A sheet of InGaSSe (+4.8% uniaxial strain in its plane, at right angles to a shortest lattice vector) was studied in vdW-DF-cx, where its calculated minimum direct band gap equals 1.079 eV.
K3Cu3As2 (space group R-3m) (+3% biaxial strain in the (0001) plane, other dimensions held) was studied in GLLB-SC, where its orientationally averaged effective hole mass (harmonic average) equals 0.979 mₑ.
PbSiGe2 (space group Pmm2) was studied in rev-vdW-DF2, where its calculated band-gap energy equals 0.00 eV.
MgCo2 (space group P6_3/mmc) (opposite spins on successive (11-20) layers) was studied in DFT (LDA), where its ρ equals 6.668 g/cm^3 and its mean nearest-neighbour (NN) spacing equals 2.425 Å.
B2 MgAu was studied in DFT-PBEsol (remark: doubtful), where its ρ equals 10.64 g/cm^3.
InGaO3 (space group Cm) (+1.6% strain applied along the [001] axis) was studied in DFT-PBE (remark: doubtful), where its orientationally averaged effective hole mass (harmonic average) equals 1.984 mₑ.
Within MS2, CsCl-type CsI (space group Pm-3m) is found to have a bulk modulus B of 12 GPa. Experimentally, it has a bulk modulus of 12.5 GPa (isothermal, piston-cylinder compression).
Within PW91, HfVO4 (space group Cmmm) (+1.6% uniaxial strain along [100]) is found to have a magnetization M of 0.17 μ_B/atom.